Cu2S2Se2SnZn in Fmm2, holes by r²SCAN + SOC (remark: The undoped crystal's own electrons and holes change the coefficient by 10 μV/K or more up to 10¹⁸ per cm³ at 300 K, up to 10¹⁹ at 600 K and up to 10²⁰ at 900 K, and the second set's often at heavier doping and lower temperature too. Those values, of which some even have their sign reversed, hang on the gap, and on giving electrons and holes the same relaxation time. r2SCAN usually makes a gap too narrow. HSE06 gives these bands a gap of 0.82 eV) -> S at carrier concentration 1e+18 cm⁻³ and T = 900 K -68 μV K⁻¹, S at carrier concentration 1e+19 cm⁻³ and T = 900 K -6 μV K⁻¹, S at carrier concentration 1e+20 cm⁻³ and T = 900 K 271 μV K⁻¹, S at carrier concentration 1e+21 cm⁻³ and T = 900 K 166 μV K⁻¹
CuNaS3Zr in Cmcm, electrons by HSE06 + SOC -> S at carrier concentration 1e+18 cm⁻³ and T = 900 K -714 μV K⁻¹, S at carrier concentration 1e+19 cm⁻³ and T = 900 K -517 μV K⁻¹, S at carrier concentration 1e+20 cm⁻³ and T = 900 K -321 μV K⁻¹, S at carrier concentration 1e+21 cm⁻³ and T = 900 K -129 μV K⁻¹
AlBaHSi in P3m1, electrons by HSE06 + SOC -> S at carrier concentration 1e+18 cm⁻³ and T = 900 K -654 μV K⁻¹, S at carrier concentration 1e+19 cm⁻³ and T = 900 K -467 μV K⁻¹, S at carrier concentration 1e+20 cm⁻³ and T = 900 K -271 μV K⁻¹, S at carrier concentration 1e+21 cm⁻³ and T = 900 K -99 μV K⁻¹
BiNSr4Te in I4mm, electrons by r²SCAN + SOC (remark: The undoped crystal's own electrons and holes change the coefficient by 10 μV/K or more up to 10¹⁸ per cm³ at 900 K, and the second set's often at heavier doping and lower temperature too. Those values hang on the gap, and on giving electrons and holes the same relaxation time. r2SCAN usually makes a gap too narrow. HSE06 gives these bands a gap of 0.94 eV) -> S at carrier concentration 1e+18 cm⁻³ and T = 900 K -396 μV K⁻¹, S at carrier concentration 1e+19 cm⁻³ and T = 900 K -322 μV K⁻¹, S at carrier concentration 1e+20 cm⁻³ and T = 900 K -149 μV K⁻¹
Mg4P6N12Te in I-43m, holes by r²SCAN + SOC -> S at carrier concentration 1e+18 cm⁻³ and T = 900 K 782 μV K⁻¹, S at carrier concentration 1e+19 cm⁻³ and T = 900 K 584 μV K⁻¹, S at carrier concentration 1e+20 cm⁻³ and T = 900 K 385 μV K⁻¹, S at carrier concentration 1e+21 cm⁻³ and T = 900 K 187 μV K⁻¹
Sr5Ge3 in I4/mcm, electrons by HSE06 + SOC -> S at carrier concentration 1e+18 cm⁻³ and T = 900 K -17 μV K⁻¹, S at carrier concentration 1e+19 cm⁻³ and T = 900 K -19 μV K⁻¹, S at carrier concentration 1e+20 cm⁻³ and T = 900 K -34 μV K⁻¹, S at carrier concentration 1e+21 cm⁻³ and T = 900 K -64 μV K⁻¹
Mg4O9V2 in P-3c1, electrons by r²SCAN + SOC (remark: The electrons are so heavy that they may hop rather than move in bands, which the calculation assumes) -> S at carrier concentration 1e+18 cm⁻³ and T = 900 K -873 μV K⁻¹, S at carrier concentration 1e+19 cm⁻³ and T = 900 K -674 μV K⁻¹, S at carrier concentration 1e+20 cm⁻³ and T = 900 K -476 μV K⁻¹, S at carrier concentration 1e+21 cm⁻³ and T = 900 K -278 μV K⁻¹
O4SnTi in Cm, holes by r²SCAN + SOC -> S at carrier concentration 1e+18 cm⁻³ and T = 900 K 704 μV K⁻¹, S at carrier concentration 1e+19 cm⁻³ and T = 900 K 506 μV K⁻¹, S at carrier concentration 1e+20 cm⁻³ and T = 900 K 310 μV K⁻¹, S at carrier concentration 1e+21 cm⁻³ and T = 900 K 132 μV K⁻¹
Ba2PdO3 in Immm, electrons by r²SCAN + SOC (remark: The undoped crystal's own electrons and holes change the coefficient by 10 μV/K or more up to 10¹⁸ per cm³ at 300 K, up to 10¹⁹ at 600 K and up to 10²⁰ at 900 K, and the second set's often at heavier doping and lower temperature too. Those values hang on the gap, and on giving electrons and holes the same relaxation time. r2SCAN usually makes a gap too narrow. HSE06 gives these bands a gap of 1.70 eV) -> S at carrier concentration 1e+18 cm⁻³ and T = 900 K -201 μV K⁻¹, S at carrier concentration 1e+19 cm⁻³ and T = 900 K -211 μV K⁻¹, S at carrier concentration 1e+20 cm⁻³ and T = 900 K -242 μV K⁻¹, S at carrier concentration 1e+21 cm⁻³ and T = 900 K -113 μV K⁻¹
HfS4Sr2 in Pbam, electrons by r²SCAN + SOC -> S at carrier concentration 1e+18 cm⁻³ and T = 900 K -662 μV K⁻¹, S at carrier concentration 1e+19 cm⁻³ and T = 900 K -464 μV K⁻¹, S at carrier concentration 1e+20 cm⁻³ and T = 900 K -271 μV K⁻¹, S at carrier concentration 1e+21 cm⁻³ and T = 900 K -94 μV K⁻¹
AgSiY in P-62m, holes by HSE06 + SOC -> S at carrier concentration 1e+18 cm⁻³ and T = 900 K -13 μV K⁻¹, S at carrier concentration 1e+19 cm⁻³ and T = 900 K -12 μV K⁻¹, S at carrier concentration 1e+20 cm⁻³ and T = 900 K -3 μV K⁻¹, S at carrier concentration 1e+21 cm⁻³ and T = 900 K 63 μV K⁻¹
calcite-type BInO3, holes by HSE06 + SOC -> S at carrier concentration 1e+18 cm⁻³ and T = 900 K 838 μV K⁻¹, S at carrier concentration 1e+19 cm⁻³ and T = 900 K 640 μV K⁻¹, S at carrier concentration 1e+20 cm⁻³ and T = 900 K 441 μV K⁻¹, S at carrier concentration 1e+21 cm⁻³ and T = 900 K 244 μV K⁻¹